First-principles data

Compound & Symmetry & Method & Result \\
\hline
IBr$_2$ & P$\bar{1}$ & r2SCAN+rVV10 & 5p orbital population per I atom (occupied states) 4.5; barycentre of the filled part of the I 5p band referenced to the valence band edge E$_v$ -2.80 eV; 4p orbital population per Br atom (occupied states) 5.2; barycentre of the filled part of the Br 4p band referenced to the valence band edge E$_v$ -1.96 eV \\
TiMn$_3$Pt$_{12}$ & P4/mmm & r2SCAN & 3d orbital population per Ti atom (occupied states) 2.8; normalized first moment of the occupied Ti 3d projected density of states about E$_F$ -3.08 eV; 3d orbital population per Mn atom (occupied states) 5.5; normalized first moment of the occupied Mn 3d projected density of states about E$_F$ -2.90 eV; 5d orbital population per Pt atom (occupied states) 9.0; normalized first moment of the occupied Pt 5d projected density of states about E$_F$ -3.56 eV \\
K$_4$CaZn$_3$F$_{12}$ & Im$\bar{3}$m & r2SCAN & 3p orbital population per K atom (occupied states) 6.0; barycentre of the filled part of the K 3p band referenced to the valence band edge E$_v$ -11.07 eV; 3d orbital population per Zn atom (occupied states) 10; barycentre of the filled part of the Zn 3d band referenced to the valence band edge E$_v$ -3.16 eV; 2p orbital population per F atom (occupied states) 5.8; barycentre of the filled part of the F 2p band referenced to the valence band edge E$_v$ -2.64 eV \\
Ba(NH$_3$)$_2$(BH$_4$)$_2$ & Pnc2 & r2SCAN+rVV10 & 5p orbital population per Ba atom (occupied states) 6.0; barycentre of the filled part of the Ba 5p band referenced to the valence band edge E$_v$ -10.28 eV; 2p orbital population per B atom (occupied states) 2.9; barycentre of the filled part of the B 2p band referenced to the valence band edge E$_v$ -1.13 eV; 2p orbital population per N atom (occupied states) 4.4; barycentre of the filled part of the N 2p band referenced to the valence band edge E$_v$ -3.39 eV \\
ScTiZn6 & P-6m2 & r2SCAN & 3d orbital population per Sc atom (occupied states) 2.5; normalized first moment of the occupied Sc 3d projected density of states about E$_F$ -1.78 eV; 3d orbital population per Ti atom (occupied states) 3.4; normalized first moment of the occupied Ti 3d projected density of states about E$_F$ -1.41 eV; 3d orbital population per Zn atom (occupied states) 10; normalized first moment of the occupied Zn 3d projected density of states about E$_F$ -7.52 eV \\
NiMn$_2$S$_4$ & Fd$\bar{3}$m & r2SCAN & 3d orbital population per Ni atom (occupied states) 8.6; normalized first moment of the occupied Ni 3d projected density of states about E$_F$ -2.35 eV; 3d orbital population per Mn atom (occupied states) 5.3; normalized first moment of the occupied Mn 3d projected density of states about E$_F$ -3.76 eV; 3p orbital population per S atom (occupied states) 4.7; normalized first moment of the occupied S 3p projected density of states about E$_F$ -4.12 eV \\
NdRuGe & P4/nmm & r2SCAN & 5d orbital population per Nd atom (occupied states) 2.2; normalized first moment of the occupied Nd 5d projected density of states about E$_F$ -2.07 eV; 4d orbital population per Ru atom (occupied states) 7.4; normalized first moment of the occupied Ru 4d projected density of states about E$_F$ -2.26 eV; 4s orbital population per Ge atom (occupied states) 1.3; normalized first moment of the occupied Ge 4s projected density of states about E$_F$ -9.06 eV \\
V$_6$W$_5$Al & Immm & r2SCAN & 3d orbital population per V atom (occupied states) 3.9; normalized first moment of the occupied V 3d projected density of states about E$_F$ -1.70 eV; 5d orbital population per W atom (occupied states) 5.1; normalized first moment of the occupied W 5d projected density of states about E$_F$ -2.24 eV; 3p orbital population per Al atom (occupied states) 2.6; normalized first moment of the occupied Al 3p projected density of states about E$_F$ -2.99 eV \\
Ti$_3$Ni$_{12}$Sn & P4/mmm & r2SCAN & 5p orbital population per Sn atom (occupied states) 3.0; normalized first moment of the occupied Sn 5p projected density of states about E$_F$ -4.85 eV \\
HfTiZn & P4/mmm & r2SCAN & 5d orbital population per Hf atom (occupied states) 3.3; normalized first moment of the occupied Hf 5d projected density of states about E$_F$ -1.77 eV; 3d orbital population per Ti atom (occupied states) 3.0; normalized first moment of the occupied Ti 3d projected density of states about E$_F$ -1.35 eV; 3d orbital population per Zn atom (occupied states) 9.9; normalized first moment of the occupied Zn 3d projected density of states about E$_F$ -7.34 eV \\
BaPt2Sn2 & P21/m & r2SCAN & 5p orbital population per Ba atom (occupied states) 6.0; normalized first moment of the occupied Ba 5p projected density of states about E$_F$ -13.44 eV; 5d orbital population per Pt atom (occupied states) 9.2; normalized first moment of the occupied Pt 5d projected density of states about E$_F$ -3.26 eV; 5s orbital population per Sn atom (occupied states) 1.5; normalized first moment of the occupied Sn 5s projected density of states about E$_F$ -7.52 eV \\
Au$_2$PdSn & P4/mmm & r2SCAN & 5d orbital population per Au atom (occupied states) 9.7; normalized first moment of the occupied Au 5d projected density of states about E$_F$ -4.78 eV; 4d orbital population per Pd atom (occupied states) 9.4; normalized first moment of the occupied Pd 4d projected density of states about E$_F$ -2.83 eV; 5s orbital population per Sn atom (occupied states) 1.5; normalized first moment of the occupied Sn 5s projected density of states about E$_F$ -7.80 eV \\
Y3NiAl3 & C2/m & r2SCAN & 4d orbital population per Y atom (occupied states) 2.0; normalized first moment of the occupied Y 4d projected density of states about E$_F$ -1.69 eV; 3d orbital population per Ni atom (occupied states) 8.9; normalized first moment of the occupied Ni 3d projected density of states about E$_F$ -2.08 eV; 3p orbital population per Al atom (occupied states) 2.4; normalized first moment of the occupied Al 3p projected density of states about E$_F$ -2.16 eV \\
Sn2IF3 & C2221 & r2SCAN & 5s orbital population per Sn atom (occupied states) 1.8; barycentre of the filled part of the Sn 5s band referenced to the valence band edge E$_v$ -4.33 eV; 5p orbital population per Sn atom (occupied states) 1.0; barycentre of the filled part of the Sn 5p band referenced to the valence band edge E$_v$ -3.93 eV; 5p orbital population per I atom (occupied states) 5.4; barycentre of the filled part of the I 5p band referenced to the valence band edge E$_v$ -1.21 eV \\
LaZn$_2$Al$_2$ & I4/mmm & r2SCAN & 5d orbital population per La atom (occupied states) 2.6; normalized first moment of the occupied La 5d projected density of states about E$_F$ -2.02 eV; 4f orbital population per La atom (occupied states) 0.1; normalized first moment of the occupied La 4f projected density of states about E$_F$ -1.62 eV; 3d orbital population per Zn atom (occupied states) 9.9; normalized first moment of the occupied Zn 3d projected density of states about E$_F$ -7.52 eV \\
CeAuAl & Pnma & r2SCAN & 5d orbital population per Ce atom (occupied states) 2.2; normalized first moment of the occupied Ce 5d projected density of states about E$_F$ -2.37 eV; 4f orbital population per Ce atom (occupied states) 1.2; normalized first moment of the occupied Ce 4f projected density of states about E$_F$ -0.34 eV; 5d orbital population per Au atom (occupied states) 9.5; normalized first moment of the occupied Au 5d projected density of states about E$_F$ -5.22 eV \\
C3H5N3S & P21/c & r2SCAN+rVV10 & 3p orbital population per S atom (occupied states) 3.9; barycentre of the filled part of the S 3p band referenced to the valence band edge E$_v$ -3.84 eV \\
Cs$_3$KTe$_2$O$_8$ & P$\bar{3}$m1 & r2SCAN & 5p orbital population per Te atom (occupied states) 1.4; barycentre of the filled part of the Te 5p band referenced to the valence band edge E$_v$ -3.36 eV; 2p orbital population per O atom (occupied states) 5.0; barycentre of the filled part of the O 2p band referenced to the valence band edge E$_v$ -1.08 eV \\
C$_8$H$_4$O$_4$Sn & C2 & r2SCAN+rVV10 & 5s orbital population per Sn atom (occupied states) 1.7; barycentre of the filled part of the Sn 5s band referenced to the valence band edge E$_v$ -3.76 eV; 5p orbital population per Sn atom (occupied states) 1.1; barycentre of the filled part of the Sn 5p band referenced to the valence band edge E$_v$ -3.59 eV; 1s orbital population per H atom (occupied states) 0.7; barycentre of the filled part of the H 1s band referenced to the valence band edge E$_v$ -6.07 eV \\
MgGa$_2$Ge & P4/mmm & r2SCAN & 4s orbital population per Ga atom (occupied states) 1.3; normalized first moment of the occupied Ga 4s projected density of states about E$_F$ -5.66 eV; 4p orbital population per Ga atom (occupied states) 2.1; normalized first moment of the occupied Ga 4p projected density of states about E$_F$ -4.25 eV; 4s orbital population per Ge atom (occupied states) 1.6; normalized first moment of the occupied Ge 4s projected density of states about E$_F$ -7.83 eV \\
Ca$_3$Ga$_2$Sn$_2$ & C2/m & r2SCAN & 4s orbital population per Ga atom (occupied states) 1.2; normalized first moment of the occupied Ga 4s projected density of states about E$_F$ -6.96 eV; 4p orbital population per Ga atom (occupied states) 2.7; normalized first moment of the occupied Ga 4p projected density of states about E$_F$ -2.72 eV; 5s orbital population per Sn atom (occupied states) 1.6; normalized first moment of the occupied Sn 5s projected density of states about E$_F$ -7.30 eV \\
Pt$_2$Te & P6$_3$/mmc & r2SCAN & 5d orbital population per Pt atom (occupied states) 9.0; normalized first moment of the occupied Pt 5d projected density of states about E$_F$ -3.26 eV; 5s orbital population per Te atom (occupied states) 1.8; normalized first moment of the occupied Te 5s projected density of states about E$_F$ -12.51 eV; 5p orbital population per Te atom (occupied states) 3.9; normalized first moment of the occupied Te 5p projected density of states about E$_F$ -4.92 eV \\
La$_4$Co$_3$Cu & Pmm2 & r2SCAN & 3d orbital population per Cu atom (occupied states) 9.6; normalized first moment of the occupied Cu 3d projected density of states about E$_F$ -3.49 eV \\
AmIF & P4/nmm & r2SCAN+rVV10 & 2p orbital population per F atom (occupied states) 5.5; barycentre of the filled part of the F 2p band referenced to the valence band edge E$_v$ -7.50 eV \\
Re$_2$O$_3$Cl$_7$ & P2$_1$/c & r2SCAN+rVV10 & 5d orbital population per Re atom (occupied states) 4.3; barycentre of the filled part of the Re 5d band referenced to the valence band edge E$_v$ -5.62 eV; 2p orbital population per O atom (occupied states) 4.4; barycentre of the filled part of the O 2p band referenced to the valence band edge E$_v$ -5.02 eV; 3p orbital population per Cl atom (occupied states) 5.3; barycentre of the filled part of the Cl 3p band referenced to the valence band edge E$_v$ -2.73 eV \\
Y$_5$Rh$_5$Ga & Cmcm & r2SCAN & 4d orbital population per Y atom (occupied states) 1.9; normalized first moment of the occupied Y 4d projected density of states about E$_F$ -2.30 eV; 4d orbital population per Rh atom (occupied states) 8.5; normalized first moment of the occupied Rh 4d projected density of states about E$_F$ -2.46 eV; 4s orbital population per Ga atom (occupied states) 1.2; normalized first moment of the occupied Ga 4s projected density of states about E$_F$ -7.11 eV \\
Sc$_2$NiOs$_3$ & R$\bar{3}$m & r2SCAN & 3d orbital population per Sc atom (occupied states) 1.9; normalized first moment of the occupied Sc 3d projected density of states about E$_F$ -2.41 eV; 3d orbital population per Ni atom (occupied states) 8.8; normalized first moment of the occupied Ni 3d projected density of states about E$_F$ -2.15 eV; 5d orbital population per Os atom (occupied states) 7.0; normalized first moment of the occupied Os 5d projected density of states about E$_F$ -3.38 eV \\
In$_3$Sb$_5$O$_{12}$ & I$\bar{4}$3m & r2SCAN & 5s orbital population per In atom (occupied states) 0.6; barycentre of the filled part of the In 5s band referenced to the valence band edge E$_v$ -5.56 eV; 5p orbital population per In atom (occupied states) 0.7; barycentre of the filled part of the In 5p band referenced to the valence band edge E$_v$ -3.90 eV; 5s orbital population per Sb atom (occupied states) 1.5; barycentre of the filled part of the Sb 5s band referenced to the valence band edge E$_v$ -6.16 eV \\
Sr8P5H & I-4 & r2SCAN+rVV10 & 3p orbital population per P atom (occupied states) 4.9; barycentre of the filled part of the P 3p band referenced to the valence band edge E$_v$ -1.02 eV; 1s orbital population per H atom (occupied states) 1.6; barycentre of the filled part of the H 1s band referenced to the valence band edge E$_v$ -3.05 eV \\
HfRhGa5 & P4/mmm & r2SCAN & 4p orbital population per Ga atom (occupied states) 2.0; normalized first moment of the occupied Ga 4p projected density of states about E$_F$ -4.30 eV \\
C$_{12}$H$_{14}$I$_2$N$_2$Zn & C2/c & r2SCAN+rVV10 & 2p orbital population per C atom (occupied states) 2.9; barycentre of the filled part of the C 2p band referenced to the valence band edge E$_v$ -4.36 eV; 5p orbital population per I atom (occupied states) 5.6; barycentre of the filled part of the I 5p band referenced to the valence band edge E$_v$ -0.92 eV \\
K2MoBr4Cl2 & C2/m & r2SCAN+U+rVV10 & 3p orbital population per Cl atom (occupied states) 5.4; barycentre of the filled part of the Cl 3p band referenced to the valence band edge E$_v$ -2.32 eV \\